{"formula": "tetragonal (P42/nmc) Hf0.5Zr0.5O2 with Mo on 12.5% of the cation sites and compensating vacancies on 6.25% of the cation sites", "case": "stress-free, one quasi-random Zr14Hf12Mo4O64 cell", "xc": "r²SCAN+rVV10", "remark": "the tetragonal cell is distorted, and is tetragonal only on average", "density [g/cm^3]": 7.424, "effective polar-mode frequency [cm^-1]": 259}
{"formula": "otherwise H-saturated Si(110)", "case": "reaction Si2H6(g) → Si2H5* + H* (dissociative adsorption) at two bonded surface atoms (bare Ge and bare Ge), 1.25 nm² cell", "xc": "transition-state theory on HSE06-D3(BJ)//r²SCAN+rVV10", "remark": "r2SCAN+rVV10 missed its lab check on barriers", "log10 k_ads→TS (k in s⁻¹) at 800 °C": 8.9, "log10 k_ads→TS (k in s⁻¹) at 1000 °C": 9.4}
{"formula": "gas-phase reaction GaCl2(OPh) → GaCl2 + OPh", "xc": "a collision-limit estimate on CCSD(T)//PBE0-D3(BJ)", "remark": "not checked against measurements", "upper-bound log10 k(p→∞) at 200 °C, with k in s⁻¹": -13.7, "upper-bound log10 k(p→∞) at 300 °C, with k in s⁻¹": -7.9, "upper-bound log10 k(p→∞) at 400 °C, with k in s⁻¹": -3.9}
{"formula": "surface reaction Co(CH3NC(CH2)NCH3)(ads) → Co(ads) + CH3NC(CH2)NCH3(ads) on CoSi2(111) (Si termination)", "xc": "harmonic transition-state theory on r²SCAN+rVV10//rev-vdW-DF2", "remark": "the same calculation in rev-vdW-DF2 missed its lab check on barriers; no saddle was found on the path", "log10 of the forward rate constant in s⁻¹ at 200 °C": 12.5, "log10 of the forward rate constant in s⁻¹ at 300 °C": 12.7, "log10 of the forward rate constant in s⁻¹ at 400 °C": 12.8, "common logarithm of the rate constant of the back reaction in s⁻¹ per site, at 300 °C and unit coverages": 8.0}
{"formula": "the reaction N2H4* → 2 NH2* on Rh(111) precovered with 4.0 NH per nm²", "case": "1.01 nm² cell", "xc": "r²SCAN+rVV10//rev-vdW-DF2", "remark": "the same calculation in rev-vdW-DF2 missed its lab check on clean surfaces' barriers; the slab's lower magnetic state isn't used", "forward activation barrier from the adsorbed reactant [eV]": 0.49, "Ea of the reverse step, with the products adsorbed apart as the reference [eV]": 1.85, "ΔETS relative to the clean surface (gas-phase reference for both) [eV]": 0.36}
{"formula": "the gas-phase dissociation GePhCl3⁻ → GeCl3 + Ph⁻", "xc": "ωB97M-V//ωB97X-D3(BJ)", "remark": "not checked against measurements", "ΔE of dissociation at 0 K [eV]": 3.95}
{"formula": "amorphous InGaZnO4 with 6.9 OH per nm²", "case": "reaction O-GaMe2* + H2O → O-GaMe(OH)* + CH4 (co-reactant's ligand exchange; following O-H* + GaMe3 → O-GaMe2* + CH4; the grafted Ga is bonded to two O of the surface), 1.16 nm² cell", "xc": "r²SCAN+rVV10", "remark": "this method missed its lab check on barriers; a lower path may exist; one patch of a glass that a learned potential made; other bonds change too; the barrier may be largely the molecule's release from another site", "ΔE‡ (from the adsorbed state) [eV]": 1.43, "ΔETS with reactants at infinite separation as reference [eV]": 0.39, "ΔE‡_rev (adsorbed products) [eV]": 1.48}
{"formula": "amorphous oxide with a metal composition of In:Ga:Zn = 2:1:2", "case": "O atom (neighbours Zn at 2.01 Å (which has 4 O), In at 2.13 Å (4 O), In at 2.17 Å (5 O), Zn at 2.24 Å (5 O); 3.65 Å from the defect) at an O vacancy (charge +1; the missing O was bonded to 3 In; nearest metals In at 2.1 Å, In at 2.2 Å, In at 2.6 Å, In at 3.3 Å and Zn at 3.5 Å)", "xc": "LAK on r²SCAN geometries", "remark": "not checked against measurements; a learned potential made the glass; this form is never the stable one in HSE06", "isotropic component of the ¹⁷O hyperfine tensor [MHz]": -32.3, "smallest-magnitude principal component of the oxygen-17 hyperfine interaction [MHz]": -22.6, "principal ¹⁷O HFCC (middle in magnitude) [MHz]": -22.7, "largest-magnitude principal value of the ¹⁷O hyperfine tensor [MHz]": -51.6}
{"formula": "Mg on Ga's site with added H near the interface of amorphous HfO2 on amorphous InGa3Zn2O8", "case": "2.9 Å into the amorphous InGa3Zn2O8 from interface 1", "xc": "hybrid DFT (HSE06)", "remark": "one site in one model; not checked against measurements", "DFT reaction energy of passivation against H2 molecules, EF at mid-gap in amorphous InGa3Zn2O8 (negative values exothermic) [eV]": -2.54}
{"formula": "Ti(CH2)(CH3) on the Si-terminated C49-TiSi2(021) surface (a < c < b)", "xc": "rev-vdW-DF2", "Ti-H bond length of the adsorbed species [Å]": 2.10}
{"formula": "aqueous cleavage of the Si-O bond of Si(CH3)3-OSi(OH)3 (a cluster model of a silylated oxide or low-k film) by HF", "case": "3 further explicit waters, etchant at 1 mol/L, associative path", "xc": "DLPNO-CCSD(T)/CBS//B3LYP-D4 plus ωB97M-V/SMD solvation", "remark": "this method missed its lab check", "Δ‡G at 25 °C (greatest increase from the reactants or any preceding local minimum) [kJ/mol]": 126.6, "log10 of the per-bond transition state theory rate in s⁻¹ at 25 °C in 1 M etchant": -9.4}
{"formula": "Pt(111) bearing 0.9 terrace F per nm²", "case": "etch step *PtF5 + *F → PtF6(g) (the Pt is an adatom, and takes F from the terrace), 1.07 nm² cell", "xc": "RPBE//r²SCAN+rVV10", "remark": "not checked against measurements; a higher saddle may lie on the way; a lower path may exist; its electronic state is in doubt; other bonds change too; the open-shell product is less sure", "largest cumulative energy rise from any state to a later one on the reaction and desorption pathway [eV]": 1.78}
{"formula": "gaseous GaMe2(nPr)", "case": "name: dimethyl(propyl)gallium", "xc": "ωB97M-V without VV10//ωB97X-D3(BJ)", "remark": "not checked against measurements", "α_iso (static, electronic) [Å3]": 13.8}
{"formula": "InP", "sg": "F-43m", "case": "O on P's site at the coherent twin boundary on (111), a rotation twin, charge +1", "xc": "r²SCAN (VASP)", "Q_Bader(O), site nearest the fault plane [e]": -1.1, "closest oxygen–indium contact at the position nearest the plane of the fault [Å]": 2.357, "O off-site displacement (site nearest the fault plane) [Å]": 0.00, "Q_Bader(O), far from the fault [e]": -1.1, "smallest oxygen–indium separation well away from the fault [Å]": 2.355, "O off-site displacement (far from the fault plane) [Å]": 0.00}
{"formula": "HfZrO4", "sg": "Pc, #7", "case": "hydrogen interstitial, polar orthorhombic phase, Hf and Zr in alternate (001) planes, charge 0, spin 1/2, about C1 symmetry, nucleus: Zr with 7 O at 2.03 to 2.29 Å, 3.55 Å from the atom with the most spin", "xc": "hybrid DFT (HSE06)", "remark": "hardly checked against measurements for such a metal; this charge is never the stable one; much of the isotropic part may be the PAW potential's error; the isotropic part is numerically unsure by about 3 MHz; the orbital term is left out, and may be large; the isotropic part lacks core polarization", "⁹¹Zr principal hyperfine coupling constant of smallest magnitude [MHz]": -9.26, "intermediate-magnitude principal value of the ⁹¹Zr hyperfine tensor [MHz]": -10.3, "⁹¹Zr hyperfine interaction tensor eigenvalue of greatest magnitude [MHz]": -11.9}
{"formula": "Si(SiH3)3-Br + OH⁻ (Si-Br cleavage in water, cluster model of halogen-etched Si)", "case": "3 further explicit waters, etchant at 1 mol/L, direct path with no adduct", "xc": "LC-ωPBE-D3(BJ)/SMD//B3LYP-D4", "remark": "this method missed its lab check; the change with temperature is unreliable; rough, as its top isn't a saddle", "log10 of the per-bond transition state theory rate in s⁻¹ at 80 °C in 1 M etchant": 4.7}
{"formula": "bare TiN(100)", "case": "reaction [C2H3O2]* + Ru(C6H6)(chd) → [C2H3O2]Ru(C6H6)* + chd (Ru(C6H6)(chd) = (benzene)(1,3-cyclohexadiene)ruthenium) at a full inhibitor layer of acetic acid (bound by AcOH → C2H3O2* + ½ H2; 5.6 per nm²), 1.78 nm² cell, gas at 10 Pa", "xc": "transition-state theory on rev-vdW-DF2//r²SCAN+rVV10", "remark": "not checked against measurements; a higher saddle may lie on the way; a spectator ligand has slipped on or left its metal; from a constrained structure, not a true saddle; the constraint may raise the top; with estimated vibrations", "decadic logarithm of the reverse reaction rate constant, k in s⁻¹, at 250 °C": 3.0}
{"formula": "2×1-reconstructed Si(100) with both atoms of each dimer terminated by one H apiece", "case": "reaction MoO2Cl2 → MoO2Cl* + Cl* (opening one of the surface's Si-Si bonds), 1.18 nm² cell", "xc": "optB88-vdW//r²SCAN+rVV10", "remark": "r2SCAN+rVV10 missed its lab check on barriers; a lower path may exist; a lower, reacted state exists; a spin crossing wasn't calculated; other bonds change too", "barrier height measured from the adsorbed state [eV]": 1.18}
{"formula": "gaseous RuBr3⁺", "case": "cation of: ruthenium tribromide", "xc": "ωB97M-V//ωB97X-D3(BJ)", "remark": "a ground state's spin is unsure", "spin multiplicity of the ground state": 3}
{"formula": "clean copper (111) surface", "case": "reaction RuO4 → RuO3* + O* at a full inhibitor layer of pivalic acid (bound by tBuCOOH → C5H9O2* + ½ H2; 3.4 per nm²), 1.48 nm² cell, gas at 10 Pa", "xc": "transition-state theory on r²SCAN+rVV10", "remark": "not checked against measurements; from a constrained structure, not a true saddle; the inhibitors move aside, over an unknown barrier; the product can fall back, so it assumes a further step that takes 1 s; with estimated vibrations", "base-10 logarithm of the per-site net rate in s⁻¹ at 150 °C, assuming no competing reactions": -5.2, "base-10 logarithm of the per-site net rate in s⁻¹ at 250 °C, assuming no competing reactions": -4.1, "base-10 logarithm of the per-site net rate in s⁻¹ at 350 °C, assuming no competing reactions": -3.3}
{"formula": "interstitial O2 molecule in a-InGaZnO of composition In:Ga:Zn = 10:1:1", "case": "at a site beside a void where it rests at charge 0 as a triplet O2 molecule, with O bonded to Zn at 2.32 Å, and O bonded to no metal, Fermi level at the conduction band minimum, against O2 gas", "xc": "DD-PBE0", "remark": "a learned potential made the glass; not checked against measurements, and a related check on crystals missed; without dispersion; one site in one model", "E_form, charge state 0 [eV]": 0.61, "E_form, charge state -1 [eV]": -0.01, "E_form, charge state -2 [eV]": -0.25}
{"formula": "beta-Si3N4", "case": "averaged over directions", "xc": "HSE06 (partly with r²SCAN force constants) + Boltzmann transport (3- and 4-phonon and isotope scattering)", "remark": "the same calculation in r2SCAN missed its lab check; this method makes the pure crystal's conductivity far too high", "lattice thermal conductivity at 300 K with a boundary scattering length of 20 nm [W/(m·K)]": 25.2, "lattice thermal conductivity at 300 K with a boundary scattering length of 100 nm [W/(m·K)]": 67.0, "lattice thermal conductivity at 300 K with a boundary scattering length of 1000 nm [W/(m·K)]": 144}
{"formula": "nitrogen vacancy (V_N) in the vicinity of the SiO2/GaN(1-100) interface", "case": "6.2 Å into the GaN from interface 2, at a site bonded to 4 Ga", "xc": "hybrid DFT (HSE06)", "remark": "one site in one model", "M_tot (spin) for charge state -1 [μB]": 0.00, "shortest Ga–Ga internuclear distance across the vacancy with defect charge q = -1 [Å]": 2.65}
{"formula": "Hf_Si defect 3.1 Å beneath the Ni-terminated (100) surface of δ-Ni2Si", "case": "axes b < a < c", "xc": "rev-vdW-DF2", "remark": "this method missed its lab check on pure metals; metastable, as a structure with a displaced host atom lies lower; reference state: metastable, as a structure with a displaced host atom lies lower", "segregation energy relative to the equivalent site 3.5 Å below the surface (negative if this site is favored) [eV]": -0.05}
{"formula": "wurtzite AlN alloyed with Ca and V at 33.3% and 16.7% of the cation sites, respectively", "case": "stress-free, one quasi-random Al24Ca16V8N48 cell, single domain", "xc": "DFT (r2SCAN)", "remark": "not checked against measurements", "elastic modulus C11 [GPa]": 151, "elastic modulus C12 [GPa]": 60, "elastic modulus C13 [GPa]": 76, "elastic modulus C33 [GPa]": 179, "elastic modulus C44 [GPa]": 37}
{"formula": "amorphous oxide with a metal composition of In:Ga:Zn = 5:1:3", "case": "O atom (neighbours Zn at 2.02 Å (which has 4 O), Zn at 2.04 Å (4 O), In at 2.18 Å (5 O), In at 2.21 Å (6 O)), defect-free, quenched sample 3, 1 eV broadening, energy scale calibrated to ZnO's measured peak", "xc": "r²SCAN with a full core hole", "remark": "such values missed their lab check; a learned potential made the glass", "oxygen K-edge XAS onset (0.25 Mb cross-section threshold) [eV]": 531.56, "normalized first moment of the O K-edge XAS spectrum over 528–548 eV [eV]": 538.44, "energy position of peak 1 of 5 in the O K-edge X-ray absorption near-edge structure [eV]": 533.0, "O K-edge absorption peak energy (2nd of 5 peaks) [eV]": 535.6, "photon energy at the 3rd of 5 O K-edge absorption maxima [eV]": 539.1, "E_peak (O K-edge XAS, peak 4 of 5) [eV]": 543.4}
{"formula": "dication [Fe(NH3)(H2O)5]²⁺ in water", "case": "octahedral, quintet", "xc": "ωB97M-V/SMD//B3LYP-D4 with 12 explicit outer waters", "total intrinsic atomic orbital (IAO) charge on the outer waters [e]": 0.51}
{"formula": "V_O near the a-ZrO2/a-Al2O3 interface", "case": "1.9 Å into the amorphous Al2O3 from interface 1, total charge +1, reaction: H in the O vacancy → the vacancy + H on a nearby anion", "xc": "r²SCAN + transition-state theory with a kT/h prefactor", "remark": "one path at one site in one model; the products have a lower arrangement; not checked against measurements", "log10 of the reverse-reaction rate per second with zero-point vibrational energy correction, 125 °C": 1.3, "log10 of the reverse-reaction rate per second with zero-point vibrational energy correction, 400 °C": 6.3}
{"formula": "GeOF⁻ formation by electron attachment to gas-phase GeOF2 with loss of a neutral fluorine atom", "xc": "r²SCAN-D4//ωB97X-D3(BJ)", "remark": "not checked against measurements", "thermodynamic threshold (T = 0 K) [eV]": 1.29}
{"formula": "first transition state in the aqueous cleavage of the Si-H bond of Si(SiH3)3-H (a cluster model of silicon) by NH3", "case": "3 further explicit waters, etchant at 1 mol/L, direct path with no adduct; at this point: Si-N forms and Si-H breaks", "xc": "B3LYP-D4/C-PCM", "silicon–hydrogen separation along the bond to the leaving group [Å]": 2.708, "modulus of the imaginary frequency ωi [cm^-1]": 149, "forming Si–N bond distance [Å]": 1.859, "bond angle between the attacking and departing groups [°]": 66}
{"formula": "amorphous oxide of In and Ga in the atomic ratio 1:2", "case": "O atom (of a hydroxyl; neighbours Ga at 1.92 Å (which has 5 O), Ga at 2.04 Å (5 O); H at 0.973 Å; 0.97 Å from the defect) at interstitial H (charge +1; as a hydroxyl; nearest metals Ga at 2.4 Å, Ga at 2.4 Å, Ga at 2.7 Å, Ga at 2.8 Å and Ga at 3.0 Å)", "xc": "HSE06 ΔSCF on r²SCAN geometries", "remark": "a learned potential made the glass; includes a lasting rearrangement of the glass; without the cell's charged background, about 0.2 eV higher per unit of positive charge", "O 1s BE shift vs. mean O BE of the defect-free film [eV]": 0.96}
{"formula": "Zn-Hf codoped zincblende GaN with 25% and 25% of the cations replaced, respectively", "case": "stress-free, one quasi-random Ga24Zn12Hf12N48 cell", "xc": "r²SCAN+rVV10", "remark": "the same calculation in HSE06 missed its lab check", "calculated E_gap (counting any defect levels) [eV]": 1.6}